compound; space group; case; theory; remark; result
La2Mn3ZnGe4; P-4m2; (103) surface; DFT-r2SCAN; -; surface energy 0.9 J/m2
orthorhombic ErNaO6Ti2; Pmn2_1; (010) slab; DFT-r2SCAN; -; surface energy 1.1 J/m2
orthorhombic CdCoDy; Cmcm; -; DFT-r2SCAN; -; mean formation energy of a set of vacancies 1.78 eV
tetragonal CdIn2Se4; I-42m; (001) slab; r2SCAN+rVV10; about 0.7 eV more on a face of like energy; "χ (semilocal DFT) 4.52 eV; ionization potential (semilocal DFT) 5.72 eV"
YRh5; P6/mmm; (11-22) surface; DFT-r2SCAN; -; surface energy 2.0 J/m2
orthorhombic NdPRh2; Cmcm; -; DFT-r2SCAN; 4f moments left out; magnetic moment per atom 0.0 μB per atom
CrHf15O32; P1; -; DFT-r2SCAN; the magnetic order is undecided; "largest local moment 1.67 μ_B; saturation magnetisation μ_0M_s 0.04 T; E(lowest non-FM order) − E(FM) 0.0 meV per magnetic atom"
tetragonal Co4Mn3Sn; I4/mmm; -; r2SCAN, from the Fermi surface; -; mean plasma frequency 2.84 eV